Calculated properties

compound, system, theory, remark, result
rutile TiO2 supercell (8 formula units) with 1 Al and 1 Ta substituting for Ti atoms, "lowest-energy arrangement considered, 0% biaxial epitaxial strain, (001) film, space group Cm, No. 8", r2SCAN+rVV10, not checked against measurements, mean distance between titanium and its coordinating neighbours 1.950 Å; smallest nearest-neighbor distance around Ti 1.829 Å; effective CN of Ti atoms 5.8; largest titanium shift from the ideal position 0.16 Å; mean distance between aluminum and its coordinating neighbours 1.919 Å; smallest nearest-neighbor distance around Al 1.889 Å
brookite TiO2 with 3 Ge for Ti in 8 formula units, "one quasi-random cell, stress-free, space group P1", r2SCAN+rVV10, not checked against measurements; the brookite cell's phonons weren't tested, mean distance between titanium and its coordinating neighbours 1.941 Å; effective CN of Ti atoms 5.8; mean distance between germanium and its coordinating neighbours 1.895 Å; effective CN of Ge atoms 6
Be-doped anatase TiO2 with 1 Be substituting for Ti and 1 oxygen vacancy per 16 formula units, "lowest in energy of the arrangements tried, cell shape and volume relaxed, space group P1", r2SCAN+rVV10, not checked against measurements, mean distance between titanium and its coordinating neighbours 1.932 Å; smallest nearest-neighbor distance around Ti 1.778 Å; effective CN of Ti atoms 5.7; largest titanium shift from the ideal position 0.29 Å; mean distance between beryllium and its coordinating neighbours 1.563 Å; smallest nearest-neighbor distance around Be 1.548 Å
anatase TiO2, "(001) film at -0.5% biaxial strain, space group I41/amd", r2SCAN+rVV10, not checked against measurements, mean distance between titanium and its coordinating neighbours 1.941 Å; smallest nearest-neighbor distance around Ti 1.923 Å; effective CN of Ti atoms 6; largest titanium shift from the ideal position 0.00 Å; largest oxygen shift from the ideal position 0.01 Å
phosphorus- and nitrogen-doped TiO2 anatase (1 P in place of titanium and 1 N in place of oxygen in 8 formula units), "lowest in energy of the arrangements tried, cell shape and volume relaxed, space group P1", r2SCAN+rVV10, not checked against measurements, mean distance between titanium and its coordinating neighbours 1.929 Å; effective CN of Ti atoms 5.4; mean distance between phosphorus and its coordinating neighbours 1.570 Å; effective CN of P atoms 4
α-PbO2-type TiO2 with 1 Ta for Ti and 1 N for O in 16 formula units, "lowest arrangement found, stress-free, space group P1", r2SCAN+rVV10, not checked against measurements; the α-PbO2-type cell's phonons weren't tested, mean distance between titanium and its coordinating neighbours 1.944 Å; effective CN of Ti atoms 5.6; mean distance between tantalum and its coordinating neighbours 1.983 Å; effective CN of Ta atoms 5.7
anatase polymorph of TiO2 with 1 Y and 1 V incorporated substitutionally at Ti sites for every 8 formula units, "lowest-energy config. found, stress = 0, SG Cm", r2SCAN+rVV10, not checked against measurements; functionals give different space groups, mean distance between titanium and its coordinating neighbours 1.937 Å; smallest nearest-neighbor distance around Ti 1.794 Å; effective CN of Ti atoms 5.7; largest titanium shift from the ideal position 0.24 Å; mean distance between yttrium and its coordinating neighbours 2.226 Å; smallest nearest-neighbor distance around Y 2.170 Å
a (001) superlattice of rutile TiO2 and GeO2, "5 and 1 cation planes in turn, stress-free, space group C2/m", r2SCAN+rVV10, not checked against measurements, mean distance between titanium and its coordinating neighbours 1.950 Å; smallest nearest-neighbor distance around Ti 1.896 Å; effective CN of Ti atoms 5.9; largest titanium shift from the ideal position 0.09 Å; mean distance between germanium and its coordinating neighbours 1.901 Å; smallest nearest-neighbor distance around Ge 1.886 Å
Zr-substituted rutile TiO2 (1 Zr_Ti per 8-f.u. cell), "coherent (101) epilayer on IrO2 substrate, SG P-1", r2SCAN+rVV10, not checked against measurements; for one orientation of the dopants, mean distance between titanium and its coordinating neighbours 1.946 Å; smallest nearest-neighbor distance around Ti 1.886 Å; effective CN of Ti atoms 5.9; largest titanium shift from the ideal position 0.11 Å; mean distance between zirconium and its coordinating neighbours 2.060 Å; smallest nearest-neighbor distance around Zr 2.035 Å
anatase TiO2 supercell of 8 formula units with 1 Ti replaced by Al and 1 H added interstitially, "lowest in energy of the arrangements tried, cell shape and volume relaxed, space group P1", r2SCAN+rVV10, not checked against measurements, mean distance between titanium and its coordinating neighbours 1.942 Å; smallest nearest-neighbor distance around Ti 1.839 Å; effective CN of Ti atoms 5.8; largest titanium shift from the ideal position 0.14 Å; mean distance between aluminum and its coordinating neighbours 1.899 Å; smallest nearest-neighbor distance around Al 1.851 Å
rutile TiO2 supercell (8 formula units) with 1 Ga and 1 V substituting for Ti atoms, "lowest in energy of the arrangements tried, cell shape and volume relaxed, space group P1", r2SCAN+rVV10, not checked against measurements, mean distance between titanium and its coordinating neighbours 1.936 Å; smallest nearest-neighbor distance around Ti 1.805 Å; effective CN of Ti atoms 5.6; largest titanium shift from the ideal position 0.21 Å; mean distance between vanadium and its coordinating neighbours 1.790 Å; smallest nearest-neighbor distance around V 1.718 Å
α-PbO2-type TiO2 with 1 Sc for Ti and 1 F for O in 16 formula units, "lowest arrangement found, stress-free, space group P1", r2SCAN+rVV10, not checked against measurements; the α-PbO2-type cell's phonons weren't tested, mean distance between titanium and its coordinating neighbours 1.939 Å; effective CN of Ti atoms 5.5; mean distance between scandium and its coordinating neighbours 2.058 Å; effective CN of Sc atoms 5.9